DFT results

Crystal & System & Functional & Remark & Result \\
\hline
Zn-O bond cleavage in Zn(OH)(H$_2$O)$_2$-OGa(OH)$_2$(H$_2$O) (a cluster model for In, Ga, Zn or Sn oxides such as IGZO or ITO) by HF$_2$⁻ in aqueous solution & 3 further explicit waters, etchant at 1 mol/L, a path on which the metal first binds the new group & ωB97M-V/SMD//B3LYP-D4 & this method missed its lab check; the change with temperature is unreliable; the metal has fewer neighbors than in many solids, so may react far more easily than its film; the metal may hold too few waters; ωB97M-V's barriers on metals are below measured ones; forms with a further bridge, which can be much lower, were left out & largest free energy barrier at 80 °C measured from the reactants or any preceding minimum 14.1 kJ/mol; log₁₀(k$_{TST}$/s⁻¹) per bond (80 °C, [etchant] = 1 M) 10.8 \\
Si-O bond breaking by H2O, with assistance from H$_3$PO$_4$, in the water-solvated Si(OSiH$_3$)F$_2$-OSiH$_3$ cluster model of SiO$_2$ & 3 further explicit waters, etchant at 1 mol/L, associative path & ωB97M-V/SMD//B3LYP-D4 & this method missed its lab check; the change with temperature is unreliable & largest free energy barrier at 80 °C measured from the reactants or any preceding minimum 69.1 kJ/mol; log₁₀(k$_{TST}$/s⁻¹) per bond (80 °C, [etchant] = 1 M) 2.7; largest free energy barrier at 160 °C measured from the reactants or any preceding minimum 86.6 kJ/mol; log₁₀(k$_{TST}$/s⁻¹) per bond (160 °C, [etchant] = 1 M) 2.5 \\
aqueous-phase Si–N bond breaking by HCl in silicon nitride modeled by the Si(NH$_2$)$_3$-NH$_2$ cluster & 3 further explicit waters, etchant at 1 mol/L, its parts already together, direct path with no adduct & ωB97M-V/SMD//B3LYP-D4 & this method missed its lab check; the change with temperature is unreliable; a lower path may exist; ωB97M-V's Si-N barriers are far below those from measured etch rates & largest free energy barrier at 80 °C measured from the reactants or any preceding minimum 49.1 kJ/mol; log10 of the reaction rate per bond in 1/s from the Eyring equation at 80 °C with the preassociated etchant complex at 1 M 5.6 \\
aqueous cleavage of the Si-H bond of Si(SiH3)(CH3)(OH)-H (a cluster model of silicon with carbon) by HF & 3 further explicit waters, etchant at 1 mol/L, associative path & ωB97M-V/SMD//B3LYP-D4 & this method missed its lab check; the change with temperature is unreliable & largest free energy barrier at 80 °C measured from the reactants or any preceding minimum 80.4 kJ/mol; log₁₀(k$_{TST}$/s⁻¹) per bond (80 °C, [etchant] = 1 M) 1.0 \\
oxidative attack by peroxyacetic acid on the Ge–H bond of GeF$_3$-H in aqueous medium & 3 further explicit waters, etchant at 1 mol/L, multistep oxidation & ωB97M-V/SMD//B3LYP-D4 & this method missed its lab check; the change with temperature is unreliable; probably too high, as this functional overestimates saddles with a long O-O bond; ωB97M-V's barriers for Ge and SiGe are far above those from measured etch rates & largest free energy barrier at 80 °C measured from the reactants or any preceding minimum 119.1 kJ/mol; log₁₀(k$_{TST}$/s⁻¹) per bond (80 °C, [etchant] = 1 M) -4.7 \\
oxidative attack by peroxyacetic acid on the Si–H bond of SiF$_3$-H in aqueous medium & 3 further explicit waters, etchant at 1 mol/L, multistep oxidation & ωB97M-V/SMD//B3LYP-D4 & this method missed its lab check; the change with temperature is unreliable; B3LYP-D4 and ωB97M-V disagree, so the saddle may be misplaced; probably too high, as this functional overestimates saddles with a long O-O bond & largest free energy barrier at 80 °C measured from the reactants or any preceding minimum 84.3 kJ/mol; log₁₀(k$_{TST}$/s⁻¹) per bond (80 °C, [etchant] = 1 M) 0.4 \\
the aqueous cleavage of the Si-Si bond of SiF3-Si(SiH3)3 (a cluster model of silicon) by OH⁻ & 3 further explicit waters, etchant at 1 mol/L, associative path & ωB97M-V/SMD//B3LYP-D4 & this method missed its lab check; the change with temperature is unreliable & largest free energy barrier at 80 °C measured from the reactants or any preceding minimum 51.0 kJ/mol; log₁₀(k$_{TST}$/s⁻¹) per bond (80 °C, [etchant] = 1 M) 5.3 \\
cleavage of the Ge–Si bond by aqueous H$_2$F$_3$⁻ in the Ge(SiH$_3$)(OH)$_2$-SiH$_3$ cluster model of SiGe & 3 further explicit waters, etchant at 1 mol/L, direct path with no adduct & ωB97M-V/SMD//B3LYP-D4 & this method missed its lab check; the change with temperature is unreliable; ωB97M-V's barriers for Ge and SiGe are far above those from measured etch rates & largest free energy barrier at 80 °C measured from the reactants or any preceding minimum 148.2 kJ/mol; log₁₀(k$_{TST}$/s⁻¹) per bond (80 °C, [etchant] = 1 M) -9.1 \\
the aqueous cleavage of the Si-O bond of Si(OH)3-OH by NH3 & 3 further explicit waters, etchant at 1 mol/L, associative path & ωB97M-V/SMD//B3LYP-D4 & this method missed its lab check; the change with temperature is unreliable & largest free energy barrier at 80 °C measured from the reactants or any preceding minimum 123.0 kJ/mol; log₁₀(k$_{TST}$/s⁻¹) per bond (80 °C, [etchant] = 1 M) -5.3 \\
Ge wet-etch step modeled by Ge-Ge cleavage of the Ge(GeH$_3$)(OH)$_2$-GeH$_3$ cluster with NH$_3$ in water & 3 further explicit waters, etchant at 1 mol/L, direct path with no adduct & ωB97M-V/SMD//B3LYP-D4 & this method missed its lab check; the change with temperature is unreliable; ωB97M-V's barriers for Ge and SiGe are far above those from measured etch rates & largest free energy barrier at 80 °C measured from the reactants or any preceding minimum 141.7 kJ/mol; log₁₀(k$_{TST}$/s⁻¹) per bond (80 °C, [etchant] = 1 M) -8.1 \\
the aqueous cleavage of the Si-O bond of Si(OH)F2-OSiH3 (a cluster model of SiO2) by HF2⁻ & 3 further explicit waters, etchant at 1 mol/L, associative path & ωB97M-V/SMD//B3LYP-D4 & this method missed its lab check; the change with temperature is unreliable & largest free energy barrier at 80 °C measured from the reactants or any preceding minimum 37.0 kJ/mol; log₁₀(k$_{TST}$/s⁻¹) per bond (80 °C, [etchant] = 1 M) 7.4 \\
aqueous cleavage of the Hf-O bond of Hf(OH)3-OTi(OH)3 (a cluster model of doped or mixed HfO2) by water & 3 further explicit waters, in pure water, hydrolysis & ωB97M-V/SMD//B3LYP-D4 & this method missed its lab check; the change with temperature is unreliable; the metal has fewer neighbors than in many solids, so may react far more easily than its film; the metal may hold too few waters; ωB97M-V's barriers on metals are below measured ones; forms with a further bridge, which can be much lower, were left out & largest free energy barrier at 80 °C measured from the reactants or any preceding minimum 78.3 kJ/mol; log10 k (Eyring, per bond, k in s⁻¹, 80 °C, pure water) 1.3; largest free energy barrier at 160 °C measured from the reactants or any preceding minimum 81.3 kJ/mol; log10 k (Eyring, per bond, k in s⁻¹, 160 °C, pure water) 3.1 \\
rupture of the Si–N linkage of SiH(OH)$_2$–NHSiH$_3$ (a molecular model of silicon nitride) on reaction with the F⁻ ion in water & 3 further explicit waters, etchant at 1 mol/L, associative path & ωB97M-V/SMD//B3LYP-D4 & this method missed its lab check; the change with temperature is unreliable; ωB97M-V's Si-N barriers are far below those from measured etch rates & largest free energy barrier at 80 °C measured from the reactants or any preceding minimum 76.9 kJ/mol; log₁₀(k$_{TST}$/s⁻¹) per bond (80 °C, [etchant] = 1 M) 1.5 \\
reaction in water in which peracetic acid oxidizes the Si–Si bond of SiH(SiH$_3$)F–SiH$_3$ (a molecular model of silicon) & 3 further explicit waters, etchant at 1 mol/L, multistep oxidation & ωB97M-V/SMD//B3LYP-D4 & this method missed its lab check; the change with temperature is unreliable & largest free energy barrier at 80 °C measured from the reactants or any preceding minimum 87.0 kJ/mol; log₁₀(k$_{TST}$/s⁻¹) per bond (80 °C, [etchant] = 1 M) 0.0 \\
rupture of the Si–O linkage of Si(OH)F$_2$-OSiH$_3$ (a molecular model of SiO$_2$) on attack by HF together with HCl in water & 3 further explicit waters, etchant at 1 mol/L, its parts already together, associative path & ωB97M-V/SMD//B3LYP-D4 & this method missed its lab check; the change with temperature is unreliable & largest free energy barrier at 80 °C measured from the reactants or any preceding minimum 55.9 kJ/mol; log10 of the reaction rate per bond in 1/s from the Eyring equation at 80 °C with the preassociated etchant complex at 1 M 4.6 \\
H$_3$O⁺-assisted Ge–O cleavage by aqueous HF in Ge(OH)$_3$-OSiH$_3$ (a cluster model of oxidized SiGe) & 3 further explicit waters, etchant at 1 mol/L, its parts already together, associative path & ωB97M-V/SMD//B3LYP-D4 & this method missed its lab check; the change with temperature is unreliable & largest free energy barrier at 80 °C measured from the reactants or any preceding minimum 50.8 kJ/mol; log10 of the reaction rate per bond in 1/s from the Eyring equation at 80 °C with the preassociated etchant complex at 1 M 5.4 \\
aqueous cleavage of the Si-C bond of Si(OH)3-CH2NH2 (a cluster model of a low-k film, as made or after a plasma) by HF & 3 further explicit waters, etchant at 1 mol/L, associative path & ωB97M-V/SMD//B3LYP-D4 & this method missed its lab check; the change with temperature is unreliable & largest free energy barrier at 80 °C measured from the reactants or any preceding minimum 110.3 kJ/mol; log₁₀(k$_{TST}$/s⁻¹) per bond (80 °C, [etchant] = 1 M) -3.4 \\
aqueous cleavage of the Si-H bond of Si(SiH3)(PH2)(OH)-H (a cluster model of silicon with phosphorus) by F⁻ & 3 further explicit waters, etchant at 1 mol/L, associative path & ωB97M-V/SMD//B3LYP-D4 & this method missed its lab check; the change with temperature is unreliable; rough, as its top isn't a saddle & largest free energy barrier at 80 °C measured from the reactants or any preceding minimum 94.4 kJ/mol; log₁₀(k$_{TST}$/s⁻¹) per bond (80 °C, [etchant] = 1 M) -1.1 \\
cleavage of the In–N bond by aqueous OH⁻ in the In(OH)F(H$_2$O)-NHIn(OH)$_2$(H$_2$O) cluster model of InN & 3 further explicit waters, etchant at 1 mol/L, hydrolysis & ωB97M-V/SMD//B3LYP-D4 & this method missed its lab check; the change with temperature is unreliable; the metal has fewer neighbors than in many solids, so may react far more easily than its film; the metal may hold too few waters; ωB97M-V's barriers on metals are below measured ones; forms with a further bridge, which can be much lower, were left out & largest free energy barrier at 80 °C measured from the reactants or any preceding minimum 60.8 kJ/mol; log₁₀(k$_{TST}$/s⁻¹) per bond (80 °C, [etchant] = 1 M) 3.9 \\
rupture of the silicon–oxygen bond of the low-k organosilicate model compound Si(OSiH$_3$)$_2$(CH$_3$)-OSiH$_3$ by the combined action of HF and H$_3$O⁺ in an aqueous medium & 3 further explicit waters, etchant at 1 mol/L, its parts already together, direct path with no adduct & ωB97M-V/SMD//B3LYP-D4 & this method missed its lab check; the change with temperature is unreliable & largest free energy barrier at 80 °C measured from the reactants or any preceding minimum 93.9 kJ/mol; log10 of the reaction rate per bond in 1/s from the Eyring equation at 80 °C with the preassociated etchant complex at 1 M -1.0 \\
aqueous cleavage of the Ga-N bond of Ga(OH)2(H2O)-NHGa(OH)2(H2O) (a cluster model of GaN) by oxalic acid & 3 further explicit waters, etchant at 1 mol/L, a path on which the metal first binds the new group & ωB97M-V/SMD//B3LYP-D4 & this method missed its lab check; the change with temperature is unreliable; rough, as its top isn't a saddle; the metal has fewer neighbors than in many solids, so may react far more easily than its film; the metal may hold too few waters; ωB97M-V's barriers on metals are below measured ones; forms with a further bridge, which can be much lower, were left out & largest free energy barrier at 80 °C measured from the reactants or any preceding minimum 59.4 kJ/mol; log₁₀(k$_{TST}$/s⁻¹) per bond (80 °C, [etchant] = 1 M) 4.1 \\
Ge-Ge scission by OH⁻(aq) (Ge model cluster: GeH(GeH$_3$)(OH)-GeH$_3$) & 3 further explicit waters, etchant at 1 mol/L, associative path & ωB97M-V/SMD//B3LYP-D4 & this method missed its lab check; the change with temperature is unreliable; ωB97M-V's barriers for Ge and SiGe are far above those from measured etch rates & largest free energy barrier at 80 °C measured from the reactants or any preceding minimum 88.7 kJ/mol; log₁₀(k$_{TST}$/s⁻¹) per bond (80 °C, [etchant] = 1 M) -0.3 \\
aqueous cleavage of the Si-O bond of Si(OH)2(O⁻)-OSiH3 (a cluster model of SiO2 in an alkali) by HF2⁻ & 3 further explicit waters, etchant at 1 mol/L, associative path & ωB97M-V/SMD//B3LYP-D4 & this method missed its lab check; the change with temperature is unreliable; continuum solvation is poor at so high a charge & largest free energy barrier at 80 °C measured from the reactants or any preceding minimum 57.4 kJ/mol; log₁₀(k$_{TST}$/s⁻¹) per bond (80 °C, [etchant] = 1 M) 4.4 \\
the aqueous cleavage of the Ta-O bond of TaO(OH)2-OTaO(OH)2 (a cluster model of Ta2O5) by HF & 3 further explicit waters, etchant at 1 mol/L, a path on which the metal first binds the new group & ωB97M-V/SMD//B3LYP-D4 & this method missed its lab check; the change with temperature is unreliable; the metal has fewer neighbors than in many solids, so may react far more easily than its film; the metal may hold too few waters; ωB97M-V's barriers on metals are below measured ones; forms with a further bridge, which can be much lower, were left out & largest free energy barrier at 80 °C measured from the reactants or any preceding minimum 95.0 kJ/mol; log₁₀(k$_{TST}$/s⁻¹) per bond (80 °C, [etchant] = 1 M) -1.2 \\
the aqueous cleavage of the Si-O bond of Si(OSiH3)2(OH)-OSiH3 (a cluster model of SiO2) by NH2OH (by its O) & 3 further explicit waters, etchant at 1 mol/L, associative path & ωB97M-V/SMD//B3LYP-D4 & this method missed its lab check; the change with temperature is unreliable & largest free energy barrier at 80 °C measured from the reactants or any preceding minimum 100.9 kJ/mol; log₁₀(k$_{TST}$/s⁻¹) per bond (80 °C, [etchant] = 1 M) -2.1 \\
the aqueous cleavage of the Si-O bond of Si(OH)-O at a corner of the prism Si6O9, on the edge between its two triangles, whose other corners bear H (a cluster model of SiO2) by HF2⁻ & 3 further explicit waters, etchant at 1 mol/L, associative path & ωB97M-V/SMD//B3LYP-D4 & this method missed its lab check; the change with temperature is unreliable & largest free energy barrier at 80 °C measured from the reactants or any preceding minimum 64.6 kJ/mol; log₁₀(k$_{TST}$/s⁻¹) per bond (80 °C, [etchant] = 1 M) 3.3 \\
F⁻-induced Si–Ge bond scission in the SiGe model cluster Si(GeH$_3$)$_2$F-GeH$_3$ in water & 3 further explicit waters, etchant at 1 mol/L, associative path & ωB97M-V/SMD//B3LYP-D4 & this method missed its lab check; the change with temperature is unreliable; ωB97M-V's barriers for Ge and SiGe are far above those from measured etch rates & largest free energy barrier at 80 °C measured from the reactants or any preceding minimum 62.8 kJ/mol; log₁₀(k$_{TST}$/s⁻¹) per bond (80 °C, [etchant] = 1 M) 3.6 \\
acid hydrolysis of the Si–O bond in the low-k organosilicate cluster model Si(CH$_3$)(OH)$_2$-OSi(OH)$_3$ by aqueous H$_3$O⁺ & 3 further explicit waters, etchant at 1 mol/L, associative path & ωB97M-V/SMD//B3LYP-D4 & this method missed its lab check; the change with temperature is unreliable; probably too high, as the hydronium must stay beside the bond & largest free energy barrier at 80 °C measured from the reactants or any preceding minimum 108.8 kJ/mol; log₁₀(k$_{TST}$/s⁻¹) per bond (80 °C, [etchant] = 1 M) -3.2; largest free energy barrier at 160 °C measured from the reactants or any preceding minimum 125.5 kJ/mol; log₁₀(k$_{TST}$/s⁻¹) per bond (160 °C, [etchant] = 1 M) -2.2 \\
Si–O bond cleavage in the silicon oxynitride cluster model Si(NH$_2$)(OH)$_2$-OSiH$_3$ by OH⁻ in aqueous solution & 3 further explicit waters, etchant at 1 mol/L, associative path & ωB97M-V/SMD//B3LYP-D4 & this method missed its lab check; the change with temperature is unreliable & largest free energy barrier at 80 °C measured from the reactants or any preceding minimum 49.1 kJ/mol; log₁₀(k$_{TST}$/s⁻¹) per bond (80 °C, [etchant] = 1 M) 5.6 \\
Si-O hydrolysis aided by F⁻ (aqueous, SiO$_2$ modeled as the cluster Si(OSiH$_3$)$_2$F-OSiH$_3$) & 3 further explicit waters, etchant at 1 mol/L, associative path & ωB97M-V/SMD//B3LYP-D4 & this method missed its lab check; the change with temperature is unreliable & largest free energy barrier at 80 °C measured from the reactants or any preceding minimum 61.3 kJ/mol; log₁₀(k$_{TST}$/s⁻¹) per bond (80 °C, [etchant] = 1 M) 3.8 \\
the aqueous cleavage of the Ga-O bond of [Ga(OH)3-OSi(OH)3]⁻ (a cluster model of a silicate of Ga) by H3PO4 & 3 further explicit waters, etchant at 1 mol/L, a path on which the metal first binds the new group & ωB97M-V/SMD//B3LYP-D4 & this method missed its lab check; the change with temperature is unreliable; the metal has fewer neighbors than in many solids, so may react far more easily than its film; the metal may hold too few waters; ωB97M-V's barriers on metals are below measured ones; forms with a further bridge, which can be much lower, were left out & largest free energy barrier at 80 °C measured from the reactants or any preceding minimum 31.3 kJ/mol; log₁₀(k$_{TST}$/s⁻¹) per bond (80 °C, [etchant] = 1 M) 8.2; largest free energy barrier at 160 °C measured from the reactants or any preceding minimum 36.7 kJ/mol; log₁₀(k$_{TST}$/s⁻¹) per bond (160 °C, [etchant] = 1 M) 8.5 \\
Ge–Ge bond-breaking reaction between water and Ge(GeH$_3$)(OH)$_2$-GeH$_3$ (a cluster representing germanium) under aqueous conditions with NH$_3$ as the assisting species & 3 further explicit waters, etchant at 1 mol/L, associative path & ωB97M-V/SMD//B3LYP-D4 & this method missed its lab check; the change with temperature is unreliable; ωB97M-V's barriers for Ge and SiGe are far above those from measured etch rates & largest free energy barrier at 80 °C measured from the reactants or any preceding minimum 117.4 kJ/mol; log₁₀(k$_{TST}$/s⁻¹) per bond (80 °C, [etchant] = 1 M) -4.5 \\